Calculated properties

Q: What does PBEsol give for monoclinic Fe2CuCo2Pt4 (C2/m)?
A: The total magnetic moment per atom is 1.13 μB per atom.

Q: What does r²SCAN give for tetragonal HfTaMn2 (P4/mmm)?
A: The total magnetic moment per atom is 0.13 μB per atom.

Q: What does PBEsol give for a (110) slab of cubic TiMnFeCo (F-43m) (4.0 Å film) (remark: doubtful)?
A: The total magnetic moment per atom is 0.60 μB per atom.

Q: What does PBEsol give for the (110) surface of CuV2O6 (P-1) (6.4 Å film)?
A: The total magnetic moment per atom is 0.11 μB per atom.

Task: estimate the PBEsol result for orthorhombic Mn2Fe2PtNi (Amm2) (remark: doubtful).
Answer: total magnetic moment per atom 0.20 μB per atom

Q: What does LDA give for orthorhombic Mn3FePdNi5 (Pmm2)?
A: The total magnetic moment per atom is 1.39 μB per atom.

Task: estimate the r²SCAN result for the (001) surface of MnCo5Ga6 (Immm) (12.0 Å film).
Answer: total magnetic moment per atom 0.65 μB per atom

Q: What does r²SCAN give for RhCo2 (P4/nmm)?
A: The total magnetic moment per atom is 1.48 μB per atom.

Q: What does r²SCAN+rVV10 give for a sheet of TaMn2S6 (C2/m) (1 layer) (remark: doubtful: the k-mesh, or the interpolation on it, may be too coarse)?
A: The total magnetic moment per atom is 0.58 μB per atom.

Task: estimate the r²SCAN result for a (010) film of MnFe6Al5 (about 12 Å thick ({110} on the underlying cubic axes), with Sn for the outermost Al).
Answer: total magnetic moment per atom 1.11 μB per atom

Q: What does PBEsol give for a (11-20) slab of rhombohedral Ir3Co (R-3m) (4.0 Å film)?
A: The total magnetic moment per atom is 0.36 μB per atom.

Q: What does PBEsol give for the (10-10) surface of Ta2RuFe3 (P63/mmc) (8.2 Å film)?
A: The total magnetic moment per atom is 0.60 μB per atom.

Q: What does PBEsol give for a (010) slab of monoclinic Cs4RhO4 (C2/m) (6.6 Å film)?
A: The total magnetic moment per atom is 0.33 μB per atom.

Task: estimate the HSE06 result for a (001) slab of orthorhombic TlFeBr4 (Pnna) (15.2 Å film) (remark: not the ground state).
Answer: total magnetic moment per atom 0.83 μB per atom

Task: estimate the r²SCAN+rVV10 result for a (101) slab of tetragonal Fe5Co4Ni (P4/m) (10.3 Å film).
Answer: total magnetic moment per atom 2.32 μB per atom

Task: estimate the SOGGA result for a (010) slab of orthorhombic chromic oxide (Cr2O3) (Immm) (3.9 Å film) (remark: not the ground state).
Answer: total magnetic moment per atom 1.20 μB per atom

Q: What does r²SCAN give for a (110) slab of tetragonal Co5Si (P4/mmm) (7.3 Å film)?
A: The total magnetic moment per atom is 1.27 μB per atom.

Task: estimate the r²SCAN result for a (010) slab of orthorhombic triiron boride (Fe3B) (Pnma) (16.3 Å film).
Answer: total magnetic moment per atom 1.85 μB per atom

Q: What does PBEsol give for tetragonal SrCaCu2Cl8 (I422)?
A: The total magnetic moment per atom is 0.15 μB per atom.

Q: What does r²SCAN give for a (110) slab of orthorhombic Fe5Pt4Ni (Pmmm) (6.5 Å film)?
A: The total magnetic moment per atom is 1.79 μB per atom.

Q: What does HSE06 give for a (110) slab of tetragonal MgCo5Ga4 (P4/mmm) (6.1 Å film)?
A: The total magnetic moment per atom is 0.71 μB per atom.

Q: What does HSE06 give for a (001) slab of monoclinic HfVO4 (P2_1/c) (9.7 Å film)?
A: The total magnetic moment per atom is 0.17 μB per atom.

Task: estimate the r²SCAN+SOC result for a (110) slab of tetragonal Zr2CrZn (P4/mmm) (9.2 Å film).
Answer: total magnetic moment per atom 0.45 μB per atom

Q: What does HSE06 give for a (001) slab of Nb2Co7 (about 12 Å thick, with Ru for the outermost Co)?
A: The total magnetic moment per atom is 0.89 μB per atom.